Simulation summary

When CuAuTe2 [I-42d] is calculated with r2SCAN+rVV10, the plasma frequency is 4.64 eV, the rms Fermi velocity is 5.69 ×10⁵ m/s, the resistivity times mean free path is 14.5 ×10⁻¹⁶ Ω m², the lowest plasma frequency is 4.52 eV, the highest plasma frequency is 4.86 eV and the resistivity times mean free path along best axis is 13.9 ×10⁻¹⁶ Ω m². We ran r2SCAN on Ca$_3$Au$_7$Sn$_2$Ge$_2$ [No. 44] and found that its plasma frequency is 3.77 eV, its rms Fermi velocity is 5.88 ×10⁵ m/s, its resistivity times mean free path is 22.2 ×10⁻¹⁶ Ω m², its lowest plasma frequency is 3.14 eV, its highest plasma frequency is 4.59 eV and its resistivity times mean free path along best axis is 16.1 ×10⁻¹⁶ Ω m². We ran r2SCAN on CaNi$_5$Ga$_7$ [No. 44] and found that its plasma frequency is 3.43 eV, its rms Fermi velocity is 3.62 ×10⁵ m/s, its resistivity times mean free path is 16.6 ×10⁻¹⁶ Ω m², its lowest plasma frequency is 3.07 eV, its highest plasma frequency is 3.94 eV and its resistivity times mean free path along best axis is 14.1 ×10⁻¹⁶ Ω m². We ran r2SCAN+rVV10 on BaAu$_2$Bi$_4$ [No. 136] and found that its plasma frequency is 3.35 eV, its rms Fermi velocity is 5.20 ×10⁵ m/s, its resistivity times mean free path is 25.2 ×10⁻¹⁶ Ω m², its lowest plasma frequency is 3.14 eV, its highest plasma frequency is 3.45 eV and its resistivity times mean free path along best axis is 23.2 ×10⁻¹⁶ Ω m².